cubic CdSe(100) with a KGa₃(112) overlayer | r2SCAN+rVV10 with HSE06 band edges | ΔEv (film relative to the substrate): 1.54 eV | ΔEc (film relative to the substrate): 0.664 eV
MgCl2 on MoTe2 | r2SCAN+rVV10 with HSE06 band edges | ΔEc (top layer relative to the bottom layer): 1.89 eV
CaFI on ZrSe2 | r2SCAN+rVV10 | interlayer binding energy per unit area: 11.1 meV/Å² | interlayer spacing: 3.64 Å | dipole-induced potential step at the interface: -0.102 eV
Im-3m Ta(111) on Fm-3m SrF2(111) | r2SCAN+rVV10 (remark: this method failed a lab check: work of separation) | work of separation (WoS): 0.894 J m⁻²
ScNi₂(111) on Ru(0001), coincidence cell 3 | r2SCAN+rVV10 | work of separation (WoS): 4.48 J m⁻² | minimum atom–atom distance between film and substrate: 2.36 Å | contact potential difference Φ(film) − Φ(substrate): -0.381 eV
Fm-3m CoSi2(111) on Fm-3m CaO(100) | r2SCAN+rVV10 (remark: this method failed a lab check: work of separation) | work of separation (WoS): 1.15 J m⁻²
Ta₂Si(101)/Sr₂SnS₄(010) stack | r2SCAN+rVV10 with HSE06 band edges (remark: this method failed a lab check: a barrier's change between two metals on one substrate) | n-type SBH: 1.09 eV | p-type SBH: 2.50 eV
N solute in Al at 600 K | r²SCAN | free energy of grain boundary segregation: -0.357 eV | solute segregation energy at the strongest trapping site: -0.433 eV | misfit volume ΔV: 11.8 Å^3
interface of In0.1875Ga0.8125As0.3125P0.6875 with Ga0.875Al0.125P, strained to Ga0.875Al0.125P (001) | HSE06+SOC | ΔEc (second layer relative to the first layer): -0.0106 eV | ΔEv (first layer relative to the second layer): 0.431 eV | calculated Eg(first layer): 1.82 eV | calculated Eg(second layer): 2.24 eV
GdNbO₄(010) on Sr₂Sn(100) | r2SCAN+rVV10 | work of separation (WoS): 0.901 J m⁻² | minimum atom–atom distance between film and substrate: 2.45 Å | interfacial dipole shift: 0.974 eV
hexagonal YSi₂(11-20) on MoGe₂(001) | r2SCAN+rVV10 | work of separation (WoS): 2.53 J m⁻² | minimum atom–atom distance between film and substrate: 2.42 Å | contact potential difference Φ(film) − Φ(substrate): -0.406 eV
MoSe₂/PtTeS heterobilayer | HSE06 with r2SCAN's spin-orbit shift | calculated Eg(bottom layer): 1.23 eV | calculated Eg(top layer): 1.79 eV
Mn₂Au(001) on Ni(100), coincidence cell 2 | r2SCAN+rVV10 | work of separation (WoS): 4.35 J m⁻² | minimum atom–atom distance between film and substrate: 2.39 Å | contact potential difference Φ(film) − Φ(substrate): -1.14 eV
Nb₄O₅(100) on BeTe(110) | r2SCAN+rVV10 | minimum atom–atom distance between film and substrate: 1.50 Å | interfacial dipole shift: -0.770 eV
TaB₂(0001)/InP(111)B stack, coincidence cell 2 | r2SCAN+rVV10 with HSE06 band edges (remark: this method failed a lab check: a barrier's change between two metals on one substrate) | n-type SBH: 0.100 eV | p-type SBH: 1.28 eV
ScB₂(10-11) on trigonal GeO₂(10-11) | r2SCAN+rVV10 | minimum atom–atom distance between film and substrate: 1.55 Å | interfacial dipole shift: -0.599 eV
Pm-3n V3Sb(111) on R-3m Bi3Se4(0001) | r2SCAN+rVV10 | work of separation (WoS): 2.97 J m⁻² | minimum atom–atom distance between film and substrate: 2.39 Å | contact potential difference Φ(film) − Φ(substrate): -0.774 eV
Hf₂S(0001) on SrGeTeO₆(0001) | r2SCAN+rVV10 (remark: this method failed a lab check: work of separation) | work of separation (WoS): 0.404 J m⁻²
Rh(110) on Dy₂O₃(110) | r2SCAN+rVV10 (remark: this method failed a lab check: work of separation) | work of separation (WoS): 2.24 J m⁻²
P-3m1 Rb2PtC2(10-10) on F-43m ZnTe(110) | r2SCAN+rVV10 | work of separation (WoS): 0.190 J m⁻² | minimum atom–atom distance between film and substrate: 3.49 Å | interfacial dipole shift: -1.63 eV
monolayer HfS2 on Ta(100) | r2SCAN+rVV10 with HSE06 band edges (remark: the sheet didn't stay whole; this method failed a lab check: a barrier's change between two contacts, against spectra) | n-type SBH: 0.468 eV | p-type SBH: 1.59 eV
Ag(100) on La₂O₂S(0001) | r2SCAN+rVV10 (remark: this method failed a lab check: work of separation) | work of separation (WoS): 0.754 J m⁻²
interface of BaSnO3 with LaY0.75Sc0.25O3, strained to LaY0.75Sc0.25O3 (001) | a dielectric-dependent hybrid+SOC (remark: this method failed a lab check: barrier for electrons) | ΔEc (second layer relative to the first layer): 4.26 eV
Ir₃Si(001) on Ca₃VN₃(100) | r2SCAN+rVV10 (remark: this method failed a lab check: work of separation) | work of separation (WoS): 1.81 J m⁻²